Rh at the Si position (RhSi) (next to 6 Co and 3 Ti) in TiCoSi (P31m) (1 of 9 replaced) was studied in vdW-DF2, where its energy of substitution equals 1.1 eV.
Within OFR2, a neutral F interstitial (F_i) in InMnGaF6 (P312) (vs. pure elements, 27 atoms/cell) (remark: doubtful: it includes the strain energy of another functional's geometry) is found to have a ΔE_f of -2.0 eV.
the La3RhPt2In3(10-10) surface (P-62m) (d_slab = 13.3 Å) was studied in r²SCAN, where its vacuum work function equals 3.0 eV.
Within PBEsol, a neutral Sr-site vacancy (VSr) (4-fold site) in Sr5Pb3F (Fmmm) (vs. pure elements, 36 atoms/cell) is found to have a ΔE_f of 2.3 eV.
half-Heusler NaCdAs was studied in r²SCAN+rVV10, where its enthalpy of formation equals -0.5 eV atom⁻¹.
Within r²SCAN, Hf3Zr2MnGaSb2 (Amm2) is found to have a magnetic moment of 0.4 μB/atom.
Within OFR2, CePt2 (Fd-3m) is found to have an electronic density of states near the Fermi level (within about 0.4 eV) of 1.284 states/eV per atom, a spin polarization ratio near the Fermi energy of 53.73 % and a max. atomic spin moment m_s of 0.831 μ_B.
Within PBEsol, Mn2Fe5Co (P3m1) is found to have an elastic stiffness c33 of 645.2 GPa, an elastic stiffness c44 of 177.5 GPa, a ν_VRH of 0.253, a polycrystalline P-wave velocity of 7.800 km s⁻¹, an aggregate shear-wave velocity V_S of 4.485 km s⁻¹ and a Θ_D (elastic) of 689.9 K.
Within MVS, the CaMgZn2Al(100) surface (I-4m2) (d_slab = 6.3 Å) is found to have a calculated band gap of 0.0 eV.
P at the Te position (PTe) in Hf6NiTe2 (P31m) (1 of 6 replaced) was studied in AM05, where its electronic density of states near the Fermi level (within about 0.4 eV) equals 0.644 states/eV per atom.
Within r²SCAN, Y2ZrIr3 (P63/mmc) is found to have a V/N of 19 A^3/atom.
Within HISS, a neutral Ga-site vacancy (VGa) in In9Ga2Sn (Pmmm) (simulation box of 24 atoms) is found to have an electronic density of states near the Fermi level (within about 0.4 eV) of 0.391 states/eV per atom.